First-principles data

According to PBEsol, Zr₃CN₂ (I4/mmm, no. 139) has a volume of 12.1 Å³ per atom.
According to PET-OMAD-S (machine-learned potential), Cd₃S₂Se(010) (Imm2, no. 44) (18.8 Å film) has a surface energy of 0.42 J/m².
At the PET-OMAD-S (machine-learned potential) level, TaMoC₂ (Imm2, no. 44) (remark: without LO-TO splitting) shows a highest zone-center phonon of 612 cm⁻¹.
According to PBEsol, C54-titanium disilicide(001) (6.3 Å film) (remark: doubtful: it includes the strain energy of another functional's geometry) has a surface energy of 2.13 J/m².
At the SevenNet-0 (machine-learned potential) level, hexagonal europium sesquioxide shows a formation energy of -2.74 eV per atom. In experiments on Eu2O3 (Ia-3), the formation enthalpy is -392.3 kcal/mol, or -3.402 eV/atom (298 K).
At the PBE level, substitutional In on the vanadium site in rutile vanadium(IV) oxide (P4₂/mnm, no. 136) (1 in 8) shows a substitution energy of 3.05 eV.
According to PBE, Rb₃CsCl₃I (Pm3̄m, no. 221) has a lattice constant a of 7.040 Å.
According to LDA, Hg substituting for In in InAl2N3 (Cmc21) (1 in 6) has a net spin moment of the cell of 1 μB and a largest spin moment on one atom of 0.328 μB.
According to PET-MAD-S 1.6 (machine-learned potential), BaCa₂F₆ (Immm, no. 71) has a bulk modulus of 75 GPa.
According to PBEsol, ordered Mg₀.₂₅Cd₀.₇₅O (P4̄3m, no. 215) has an energy of mixing from CdO and MgO in the F-43m structure of 0.190 meV/atom.
At the r2SCAN level, substitutional Ag on the Cd site in ordered Cd₀.₅Hg₀.₅Br₂ (P4̄m2, no. 115) (under +2% of biaxial strain in the (001) plane, 1 in 4) (remark: doubtful: it includes the strain energy of another functional's geometry) shows a substitution energy of 2.79 eV.
According to PBEsol, ordered PbSe₀.₂Te₀.₈ (R3̄m, no. 166) (remark: without LO-TO splitting) has a highest zone-center phonon of 130 cm⁻¹.
At the MACE-MPA-0 (machine-learned potential) level, IrPtO₄ (Cmmm, no. 65) shows a formation energy of -0.77 eV per atom.
According to PBE, SnHf2SiO8 (P2) (remark: doubtful) has a hole mass (harmonic mean over directions) of 2.045 m_e.
At the revPBE level, L10 NiPt(101) (P4/mmm, no. 123) (17.4 Å film) (remark: doubtful: it includes the strain energy of another functional's geometry) shows a surface energy of 1.48 J/m².
According to r²SCAN+rVV10, substitutional Cl on the S site (site 2 of 3) in ordered HfS₁.₇₅Se₀.₂₅ (P3m1, no. 156) (1 in 21) (remark: doubtful: it includes the strain energy of another functional's geometry) has a substitution energy of 0.01 eV.
At the PBEsol level, β-cobalt metal(001) (5.2 Å film) shows a work function of 4.88 eV. When Co (fcc, Fm-3m) is measured, the work function is 5 eV.
At the PBEsol level, rocksalt zirconium mononitride(001) (Fm3̄m, no. 225) (13.8 Å film) shows a density of states within about 0.2 eV of the Fermi level of 0.292 states/eV per atom.
According to PBEsol, SnSi₂Ge₃(112̄0) (P3m1, no. 156) (6.1 Å film, hydrogen-capped) has an ionization energy of 4.68 eV.
According to r2SCAN, I substituting for Se in ScSe (I4/mmm) (under -1.6% of biaxial strain in the (001) plane, 1 in 16) (remark: doubtful: it includes the strain energy of another functional's geometry) has a substitution energy of 2.88 eV.
At the PBE+D3(BJ) level, a sheet of TaSnS2Se2 (P2/m) (2 layers) shows a work function of 5.35 eV.
According to PBE, the (100) surface of NbMoAs4 (C2/m) (12.6 Å film) has a work function of 4.70 eV.
At the WC level, a 2D form of MoWReS₅Se (remark: doubtful: it includes the strain energy of another functional's geometry) shows an energy of mixing from Mo2ReS5Se and W2ReS5Se as such sheets of 4.933 meV/atom.
At the PBEsol level, KZnBi(100) (P4/nmm, no. 129) (9.4 Å film) shows a work function of 3.07 eV.